Computed values

When the (112̄0) face of delafossite copper(I) gallium oxide (R3̄m) (7.4-Å-thick slab) is calculated with r2SCAN, the average nearest-neighbor distance ⟨dNN⟩ is 1.859 angstrom, the slab thickness between the outermost nuclei is 5.979 angstrom and the shortest interatomic distance is 1.827 angstrom.
When the (110) face of cubic aluminum monophosphide (9.7-Å-thick slab) is calculated with PBE, the average nearest-neighbor distance ⟨dNN⟩ is 2.358 angstrom, the slab thickness between the outermost nuclei is 8.151 angstrom and the shortest interatomic distance is 2.333 angstrom.
When the (112̄0) face of IrCu (P6̄m2) (5.3-Å-thick slab) is calculated with PBEsol, the average nearest-neighbor distance ⟨dNN⟩ is 2.494 angstrom, the slab thickness between the outermost nuclei is 3.796 angstrom and the shortest interatomic distance is 2.452 angstrom.
When a sheet of W2S3Se (Pmn21) (3 layers) is calculated with PBE+D3(BJ), the average nearest-neighbor distance ⟨dNN⟩ is 2.428 angstrom, the geometric thickness (center to center of the outermost atoms) is 15.68 angstrom and the average spacing between neighboring layers is 6.186 angstrom.
We ran PBEsol on the (11-20) surface of Ti (P6/mmm) (11.3 Å film) and found that its average nearest-neighbor distance ⟨dNN⟩ is 2.631 angstrom, its slab thickness between the outermost nuclei is 8.911 angstrom and its shortest interatomic distance is 2.542 angstrom.
We ran PBEsol on the (010) surface of TiCoNi2Al2 (Amm2) (8.3 Å film) and found that its average nearest-neighbor distance ⟨dNN⟩ is 2.419 angstrom, its slab thickness between the outermost nuclei is 6.387 angstrom and its shortest interatomic distance is 2.356 angstrom.
When the (001) face of stishovite (silicon(IV) oxide) (P4₂/mnm) (4.0-Å-thick slab) is calculated with r2SCAN, the average nearest-neighbor distance ⟨dNN⟩ is 1.652 angstrom, the slab thickness between the outermost nuclei is 2.931 angstrom and the shortest interatomic distance is 1.624 angstrom.
We ran PBEsol on the (010) face of WNbO₄ (Cmmm) (3.5-Å-thick slab) and found that its average nearest-neighbor distance ⟨dNN⟩ is 1.955 angstrom, its slab thickness between the outermost nuclei is 2.635 angstrom and its shortest interatomic distance is 1.909 angstrom.
We ran r2SCAN+D3(BJ) on a sheet of HfTiSe₄ (C2/m) (3-layer) and found that its average nearest-neighbor distance ⟨dNN⟩ is 2.583 angstrom, its geometric thickness (center to center of the outermost atoms) is 15.39 angstrom and its average spacing between neighboring layers is 6.131 angstrom.
When the (101) face of LaMn₂Si₂ (I4/mmm) (3.8-Å-thick slab) is calculated with PBE, the average nearest-neighbor distance ⟨dNN⟩ is 2.497 angstrom, the slab thickness between the outermost nuclei is 2.796 angstrom and the shortest interatomic distance is 2.348 angstrom.
When the (100) face of In₂PBr (Pmn2₁) (4.1-Å-thick slab) is calculated with PBEsol, the average nearest-neighbor distance ⟨dNN⟩ is 2.634 angstrom, the slab thickness between the outermost nuclei is 3.201 angstrom and the shortest interatomic distance is 2.502 angstrom.
When the (001) face of In₂WO₆ (P4₂/mnm) (4.8-Å-thick slab) is calculated with PBE, the average nearest-neighbor distance ⟨dNN⟩ is 1.980 angstrom, the slab thickness between the outermost nuclei is 2.930 angstrom and the shortest interatomic distance is 1.933 angstrom.
When the (110) face of MgCO₃ (magnesium carbonate) (Pnma) (7.0-Å-thick slab) is calculated with PBE, the average nearest-neighbor distance ⟨dNN⟩ is 1.433 angstrom, the slab thickness between the outermost nuclei is 6.828 angstrom and the shortest interatomic distance is 1.260 angstrom.
When the (010) face of Cs₂ZrPAs (Immm) (5.3-Å-thick slab) is calculated with PBE, the average nearest-neighbor distance ⟨dNN⟩ is 2.927 angstrom, the slab thickness between the outermost nuclei is 4.540 angstrom and the shortest interatomic distance is 2.467 angstrom.
When the (110) face of ZnTe (zinc telluride) (F4̄3m) (10.9-Å-thick slab) is calculated with PBE, the average nearest-neighbor distance ⟨dNN⟩ is 2.630 angstrom, the slab thickness between the outermost nuclei is 9.095 angstrom and the shortest interatomic distance is 2.606 angstrom.
We ran r2SCAN+D3(BJ) on a sheet of Hf₃Zr₂S₉Se (Cm) (1 ML) and found that its average nearest-neighbor distance ⟨dNN⟩ is 2.554 angstrom, its geometric thickness (center to center of the outermost atoms) is 3.112 angstrom, its lattice parameter along the a axis is 3.668 angstrom and its unit cell dimension b is 31.73 angstrom.
When a (10-10) film of CdSe (cadmium(II) selenide) (thickness ~11 Å, Te replacing the outermost Se atoms) is calculated with PBEsol, the average nearest-neighbor distance ⟨dNN⟩ is 2.640 angstrom, the geometric thickness (center to center of the outermost atoms) is 9.894 angstrom and the distance from a substituted site to the nearest host atom in the film is 2.694 angstrom.
When a sheet of HfTe₅ (hafnium pentatelluride) (Cmcm) (2-layer) is calculated with PBE+D3(BJ), the average nearest-neighbor distance ⟨dNN⟩ is 2.893 angstrom, the geometric thickness (center to center of the outermost atoms) is 12.39 angstrom and the average spacing between neighboring layers is 7.163 angstrom.
When the (010) face of alpha-stannous sulfide (Pnma) (8.1-Å-thick slab) is calculated with PBE, the average nearest-neighbor distance ⟨dNN⟩ is 2.563 angstrom, the slab thickness between the outermost nuclei is 5.940 angstrom and the shortest interatomic distance is 2.521 angstrom.
We ran rev-vdW-DF2 on a sheet of CdPSe₃ (R3̄) (2-layer) and found that its average nearest-neighbor distance ⟨dNN⟩ is 2.340 angstrom, its geometric thickness (center to center of the outermost atoms) is 10.29 angstrom and its average spacing between neighboring layers is 6.709 angstrom.
When the (110) surface of AlSb (F-43m) (4.4 Å film) is calculated with PBEsol, the average nearest-neighbor distance ⟨dNN⟩ is 2.621 angstrom, the slab thickness between the outermost nuclei is 2.751 angstrom and the shortest interatomic distance is 2.621 angstrom.
When the (110) face of W₆Mo (C2/m) (4.3-Å-thick slab) is calculated with PBEsol, the average nearest-neighbor distance ⟨dNN⟩ is 2.495 angstrom, the slab thickness between the outermost nuclei is 3.102 angstrom and the shortest interatomic distance is 2.464 angstrom.
We ran PBE on the (112̄0) face of K₅Cl₄Br (R3̄m) (4.6-Å-thick slab) and found that its average nearest-neighbor distance ⟨dNN⟩ is 3.017 angstrom, its slab thickness between the outermost nuclei is 2.555 angstrom and its shortest interatomic distance is 2.998 angstrom.
We ran PBE+D3(BJ) on a sheet of HfSTe (P3m1) (3 layers) and found that its average nearest-neighbor distance ⟨dNN⟩ is 2.652 angstrom, its geometric thickness (center to center of the outermost atoms) is 15.74 angstrom and its average spacing between neighboring layers is 6.254 angstrom.
We ran PBE on the (112̄0) face of Zn₅S₃Se₂ (R3m) (5.9-Å-thick slab) and found that its average nearest-neighbor distance ⟨dNN⟩ is 2.335 angstrom, its slab thickness between the outermost nuclei is 4.426 angstrom and its shortest interatomic distance is 2.267 angstrom.
When a sheet of Mo₂TeS₃ (Cm) (2-layer) is calculated with PBE+D3(BJ), the average nearest-neighbor distance ⟨dNN⟩ is 2.450 angstrom, the geometric thickness (center to center of the outermost atoms) is 9.881 angstrom and the average spacing between neighboring layers is 6.380 angstrom.
When a sheet of As2Se3 (C2/m) (4 layers) is calculated with PBE+D3(BJ), the average nearest-neighbor distance ⟨dNN⟩ is 2.534 angstrom, the geometric thickness (center to center of the outermost atoms) is 25.61 angstrom and the average spacing between neighboring layers is 6.606 angstrom.
When the (112̄0) face of LaBiS₃ (P3m1) (9.2-Å-thick slab) is calculated with PBE, the average nearest-neighbor distance ⟨dNN⟩ is 2.662 angstrom, the slab thickness between the outermost nuclei is 8.090 angstrom and the shortest interatomic distance is 2.496 angstrom.
We ran PBE+D3(BJ) on a sheet of ZrSn2S6 (C2/m) (1 layer) and found that its average nearest-neighbor distance ⟨dNN⟩ is 2.566 angstrom, its geometric thickness (center to center of the outermost atoms) is 2.993 angstrom, its lattice parameter along the a axis is 3.649 angstrom and its unit cell dimension b is 19.08 angstrom.
We ran PBE on the (11-20) surface of CoRhAl4 (R-3m) (8.1 Å film) and found that its average nearest-neighbor distance ⟨dNN⟩ is 2.414 angstrom, its slab thickness between the outermost nuclei is 6.184 angstrom and its shortest interatomic distance is 2.363 angstrom.
We ran PBEsol on the (112̄0) face of GeSiCSn (P3m1) (5.6-Å-thick slab) and found that its average nearest-neighbor distance ⟨dNN⟩ is 2.046 angstrom, its slab thickness between the outermost nuclei is 4.670 angstrom and its shortest interatomic distance is 1.771 angstrom.
When the (100) face of MgGeO₃ (magnesium metagermanate) (C2/m) (5.3-Å-thick slab) is calculated with PBEsol, the average nearest-neighbor distance ⟨dNN⟩ is 1.862 angstrom, the slab thickness between the outermost nuclei is 3.998 angstrom and the shortest interatomic distance is 1.755 angstrom.